{"formula": "MgPb2Sn2Te5", "sg": "Imm2", "xc": "HSE12", "theoretical lowest direct band-gap energy E_dir [eV]": 1.002}
{"formula": "CdSc2ZrO", "sg": "P4/mmm", "case": "on the lattice of MgSc2ZrO", "xc": "LDA", "theoretical band gap E_g [eV]": 0.0}
{"formula": "ordered In0.6Ga0.4As", "sg": "Imm2", "xc": "r²SCAN", "frequency of the lowest Γ-point optical mode (negative values denote imaginary frequencies) [cm^-1]": 49.85, "directionally averaged lattice thermal conductivity κ_L at 300 K [W/(m K)]": 15.49, "average κ_L at 300 K (isotopically pure) [W/(m K)]": 15.55}
{"formula": "Ti2NbIr9", "sg": "P-3m1", "xc": "MS1", "remark": "doubtful: it includes the strain energy of another functional's geometry", "TiIr3–NbIr3 mixing energy (Pm-3m endmembers as reference) [meV per atom]": -9.531}